Computed values

When Ti₂Cu₃Ga (Cmmm) is calculated with PBEsol+SOC, the net magnetization is 0.3 μB per atom.
When AgCrTeF₂ (P4/mmm) (moments aligned ↑↑↓) is calculated with hybrid DFT (HSE06), the net magnetization is 0.3 μB per atom.
When Ni₁₃Co₂ (C2/m) (lattice parameters set to Fe₁₃Co₂ values) is calculated with DFT (r2SCAN), the net magnetization is 0.8 μB per atom.
We ran hybrid DFT (HSE06) on CrAu₄ (I4/m) (spin spiral, turn angle 120°) and found that its net magnetization is 0.0 μB per atom.
When Y₅CoHg₄ (P4/mmm) (under 2 GPa) is calculated with DFT (PBEsol), the net magnetization is 0.0 μB per atom.
When Mn₂MoS₄Se₂ (P3m1) is calculated with r²SCAN+rVV10, the net magnetization is 0.7 μB per atom.
When AgFe₂GaTe₄ (Aem2) is calculated with DFT (r2SCAN) (remark: not the ground state), the net magnetization is 1.0 μB per atom.
We ran DFT (r2SCAN) on PtFe₅ (C2/m) (ferromagnetic) and found that its net magnetization is 2.4 μB per atom.
We ran hybrid DFT (HSE06) on Pb₂RuTaO₆ (P4/mmm) (under 15 GPa) and found that its net magnetization is 0.1 μB per atom.
We ran DFT (r2SCAN) on Mn3Pt2Pd5 (P4/mmm) and found that its net magnetization is 1.4 μB per atom.
When Sm2YMn4Sn4 (Immm) is calculated with PBEsol+SOC, the net magnetization is 2.3 μB per atom.
When PdPt₂Ni₄ (C2/m) is calculated with DFT (PBEsol), the net magnetization is 0.5 μB per atom.
When MnAl (P4/mmm) (spins parallel) is calculated with HSEsol, the net magnetization is 1.7 μB per atom.
We ran rev-vdW-DF2 on TiZrVS₆ (P3m1) (lattice parameters set to HfZrVS₆ values) and found that its net magnetization is 0.1 μB per atom.
We ran PBEsol+U on PdFeCl₄ (I-4) (parallel spin configuration) and found that its net magnetization is 0.7 μB per atom.
When RbVBr3 (P63/mmc) (+0.75% uniaxial strain along [1-100]) is calculated with DFT (PBEsol), the net magnetization is 0.6 μB per atom.
We ran BEEF-vdW on Sc2ZrTiCo4 (P4/mmm) (+3.6% biaxial strain in the (100) plane, other dimensions held) and found that its net magnetization is 0.3 μB per atom.
When Eu₂MgZnAl₆ (C222) ((100) plane strained biaxially by +3%, remaining dimensions unchanged) is calculated with HISS, the net magnetization is 1.4 μB per atom.
When MnCo₃Pd₂Ni₂ (P-4m2) is calculated with hybrid DFT (HSE06), the net magnetization is 1.5 μB per atom.
When FeCo₄Ni₂ (R3m) (biaxially strained by -1.5% in the (0001) plane) is calculated with MGGAC, the net magnetization is 1.6 μB per atom.
When WCrIr₆ (P4/mmm) is calculated with MS2, the net magnetization is 0.3 μB per atom.
When Cu2FeAlO4 (P-3m1) is calculated with MS-PBEl, the net magnetization is 0.4 μB per atom.
When Eu₆FeCoC₈ (P-1) is calculated with DFT (r2SCAN), the net magnetization is 2.7 μB per atom.
When Ni₆CuGe (P-6m2) (+3% axial strain along [1-100] at fixed cross-section) is calculated with DFT (r2SCAN), the net magnetization is 0.3 μB per atom.